DFT results

Al2B2N5Y in Imm2, #44 by DFT (r2SCAN) -> electron band mass 0.42 m0
fluorite-type PtSn2 in Fm-3m by TM (remark: doubtful) -> D(E) averaged from about 0.4 eV below to about 0.4 eV above E_F 0.423 states/eV per atom
NaYIn2Br6 in R3 by hybrid DFT (HSE06) -> calculated electronic band gap 4.3 eV
Al4AsGaSb4 in R3m, #160, -3% biaxial strain in the (0001) plane by HISS -> calculated lowest direct bandgap 0.904 eV, elastic strain energy 22.50 meV per atom, average in-plane normal stress (+ tensile, − compressive) -4.529 GPa